Computed values

According to DFT-r2SCAN, Fe on Hf's site in HfSiO4 (I41/amd) (in its lowest form at each charge) (remark: the spin is unsure; not checked against measurements) has a (-/0) level relative to the valence band maximum of 0.12 eV, a pressure coefficient of ε(0/-1) − EV of 2 meV/GPa and a pressure dependence of the (0/-1) level depth below EC, d(EC − ET)/dP of 23 meV/GPa.

At the DFT-r2SCAN level, Zn on Ga's site next to a vacancy of Ga in zinc-blende GaAs (F-43m) (net spin 2 μB at charge 0 and 1 μB at charge -1) (remark: the same atoms are lower as another defect; it has rearranged away from the named sites; the spin is unsure; one vibration describes it poorly; from an extrapolated curve; such barriers missed their lab check, and real ones can be far lower) shows an Eb,p (classical, CC diagram, q = -1 before capture) of 0.07 eV.

At the DFT-r2SCAN level, Al(Zr)–Ta(Zr) in baddeleyite (zirconium dioxide) (charge state 0) (remark: such values missed their lab check, which had only other elements) shows an initial-state Zr 3d core-level binding energy shift relative to the pristine crystal for an atom 3.1 Å from the defect center of 0.25 eV and an initial-state Zr 3d core-level binding energy shift relative to the pristine crystal for an atom 4.3 Å from the defect center of -0.12 eV.

At the rev-vdW-DF2//r2SCAN+rVV10 level, the reaction O-H* + SiH3(NEt2) → O-SiH3* + HNEt2 (first ligand exchange) on hydroxylated α-cristobalite SiO2(101) (single silanols, 4.9 OH/nm²) (in-plane supercell area of 1.63 nm²) (remark: r2SCAN+rVV10 missed its lab check on barriers) shows an E(TS) − E(adsorbed reactants) of 0.24 eV, an E(TS) − E(separated reactants) of -0.57 eV, a reverse activation barrier Ea,r with respect to the adsorbed products of 0.71 eV and an overall barrier height including desorption, max(Ej − Ei) over all states i and later states j of 0.70 eV.

At the r2SCAN on r2SCAN+rVV10 geometries level, an F atom (bonded to Mo; F-Mo 1.82 Å; one of 2 alike) of intact adsorbed MoF6 on GaN(10-10) (clean surface) (1.01 nm⁻² coverage) (remark: less sure, as electrons probably drifted into a level that the hole pulls down) shows a final-state partial charge on F from Bader analysis, including the charge of the core hole of 0.05 e and a Bader electron gain ΔN of the adsorbate in response to core ionization (overestimates the transferred charge) of 0.44.

According to DFT-r2SCAN, an H atom (neighbours Zn at 1.64 Å (which has 4 O), Zn at 1.78 Å (4 O); nearest O at 2.44 and 2.48 Å) at an O vacancy holding one H (charge -1; as H on metal; the missing O was bonded to 3 Ga and 1 Zn; nearest metals Ga at 1.5 Å, Ga at 1.8 Å, Zn at 2.2 Å, Ga at 2.4 Å and Zn at 3.4 Å) in a-InGaZnO (In:Ga:Zn = 1:4:1) (remark: such values missed their lab check, which had only other elements; a learned potential made the glass; it may ionize in a larger cell; metals trap two of the electrons, and in HSE06 such forms are almost never as stable as charge +1) has a C_Q (e²qQ/h) of ²H of 0.047 MHz and an electric field gradient asymmetry parameter of 0.69.

At the HSE06 on r2SCAN geometries level, an O atom (neighbours Zn at 1.95 Å (which has 4 O), Zn at 2.03 Å (5 O), Zn at 2.11 Å (4 O), In at 2.19 Å (5 O); 1.75 Å from the defect) at an O vacancy (charge +2; the missing O was bonded to 1 In and 2 Zn; nearest metals Zn at 2.2 Å, In at 2.2 Å, Zn at 2.2 Å, Zn at 2.5 Å and Zn at 2.8 Å) in indium zinc oxide (amorphous, 1 In per 3 Zn) (remark: such values missed their lab check; a learned potential made the glass; the sign means little, as η is near 1) shows an oxygen-17 quadrupolar coupling C_Q of 2.95 MHz and an electric field gradient asymmetry parameter of 0.95.

At the HSE06 on r2SCAN geometries level, an In atom (bonded to 6 O at 2.10 to 2.42 Å) in amorphous In-Ga oxide (In:Ga = 2:1) (defect-free, quenched sample 5) (remark: such values missed their lab check, which had only other elements; a learned potential made the glass) shows a ¹¹⁵In C_Q of 201 MHz.

According to PBEsol ΔSCF on r2SCAN+rVV10 geometries, a C atom (bonded to 3 H and C; 2.8 Å above the adsorbate-free surface's top heavy atom) of intact adsorbed ZnEt2 on clean W(110) (0.88 nm⁻² coverage) (remark: not checked against measurements; at best metastable, as a reacted form is lower) has a C 1s core-level shift vs. C bonded to 3 H and C in gaseous DEZ (adsorbate-free surface work function added) of -1.11 eV.

At the DFT-PBEsol level, C hopping along the coincidence-site interface of Ir(111) with Si-terminated cubic 3C-SiC(111) (surface cell ratio 4:3, misorientation 30°, ε1 = 1.9% and ε2 = 1.9% in SiC) (remark: the same calculation in r2SCAN missed its lab check; an idealized interface) shows a segregation energy relative to the most stable site in bulk Ir (negative = favourable) of -0.71 eV.

At the r2SCAN+rVV10 level, a surface As atom (bonded to Ga and In, and to O of the adsorbate; 1.1 Å above the adsorbate-free surface's top heavy atom) beside intact adsorbed O2 on In0.5Ga0.5As(110) (clean surface) (0.69 nm⁻² coverage) (remark: the alloy is an ordered stand-in; a bond of the surface opens) shows an As–Ga bond length of 2.48 angstrom, an As–In bond length of 2.68 angstrom and a d(As–O_ads) of 1.86 angstrom.

At the binary-encounter-Bethe (BEB) theory on G0W0 levels//ωB97X-D3(BJ) level, gaseous RhBr(CO)3 (name: bromotricarbonylrhodium) (remark: not checked against measurements) shows a total electron-impact ionization cross section at 70 eV of 18.9 Å², a total electron-impact ionization cross section at 100 eV of 18.8 Å², a total electron-impact ionization cross section at 200 eV of 15.4 Å², a total electron-impact ionization cross section at 500 eV of 9.35 Å² and a total electron-impact ionization cross section at 1000 eV of 5.75 Å².